| crystal | symmetry | functional | DMC correction to E_coh [eV/atom] |
|---|---|---|---|
| zinc-blende AsB | - | diffusion Monte Carlo on cohesion (with LDA's fixed nodes, against r2SCAN+rVV10) | -0.16 |
| B₆P | R3̄m, rhombohedral | diffusion Monte Carlo on cohesion (with LDA's fixed nodes, against r2SCAN+rVV10) | -0.25 |
| Cl₆Li₂Zr | R3̄, rhombohedral | diffusion Monte Carlo on cohesion (with LDA's fixed nodes, against r2SCAN+rVV10) | -0.04 |
| Cl₆F₈O₄ | P1̄, triclinic | diffusion Monte Carlo on cohesion (with LDA's fixed nodes, against r2SCAN+rVV10) | -0.31 |
| Be₂O₅Y₂ | C2/c, monoclinic | diffusion Monte Carlo on cohesion (with LDA's fixed nodes, against r2SCAN) | -0.03 |
| Br₄Cl₂Li₂Zr | Cc, monoclinic | diffusion Monte Carlo on cohesion (with LDA's fixed nodes, against r2SCAN) | 0.09 |
| ClF₂Rb | I4/mcm, tetragonal | diffusion Monte Carlo on cohesion (with LDA's fixed nodes, against r2SCAN+rVV10) | -0.21 |
| Be2PH | R-3m | diffusion Monte Carlo on cohesion (with LDA's fixed nodes, against r2SCAN) | -0.23 |
| Ca₄Sb₂Te | I4̄2d, tetragonal | diffusion Monte Carlo on cohesion (with LDA's fixed nodes, against r2SCAN+rVV10) | -0.31 |
| O₃Y₂ | R3̄, rhombohedral | diffusion Monte Carlo on cohesion (with LDA's fixed nodes, against r2SCAN) | 0.12 |
| monoclinic As₂Se₃ | P2₁/c, monoclinic | diffusion Monte Carlo on cohesion (with LDA's fixed nodes, against r2SCAN+rVV10) | -0.22 |
| I₂Zr | R3m, rhombohedral | diffusion Monte Carlo on cohesion (with LDA's fixed nodes, against r2SCAN+rVV10) | -0.02 |
| Mg₄O₉Sb₂ | P3̄c1, trigonal | diffusion Monte Carlo on cohesion (with LDA's fixed nodes, against r2SCAN) | 0.02 |
| Sr3SbBr3 | Pm-3m | diffusion Monte Carlo on cohesion (with LDA's fixed nodes, against r2SCAN+rVV10) | -0.18 |
| 3R-Cl₂Zr | - | diffusion Monte Carlo on cohesion (with LDA's fixed nodes, against r2SCAN) | 0.12 |
| Be₅CP₂ | I4̄m2, tetragonal | diffusion Monte Carlo on cohesion (with LDA's fixed nodes, against r2SCAN+rVV10) | -0.40 |
| Br₆CsSb | R3̄, rhombohedral | diffusion Monte Carlo on cohesion (with LDA's fixed nodes, against r2SCAN) | 0.11 |
| BPS₆Sc₂ | R3, rhombohedral | diffusion Monte Carlo on cohesion (with LDA's fixed nodes, against r2SCAN+rVV10) | -0.28 |
| B6Se | Pmna | diffusion Monte Carlo on cohesion (with LDA's fixed nodes, against r2SCAN+rVV10) | -0.26 |
| Ruddlesden-Popper Ba₂S₄Zr | - | diffusion Monte Carlo on cohesion (with LDA's fixed nodes, against r2SCAN+rVV10) | -0.24 |
| HCl | Cmc21 | diffusion Monte Carlo on cohesion (with LDA's fixed nodes, against r2SCAN+rVV10) | -0.03 |
| Be₃P₂ | P4₂/nmc, tetragonal | diffusion Monte Carlo on cohesion (with LDA's fixed nodes, against r2SCAN) | -0.32 |
| Cl₂CsI | R3̄m, rhombohedral | diffusion Monte Carlo on cohesion (with LDA's fixed nodes, against r2SCAN+rVV10) | -0.11 |
| orthorhombic CaZrO3 | Pnma | diffusion Monte Carlo on cohesion (with LDA's fixed nodes, against r2SCAN) | 0.02 |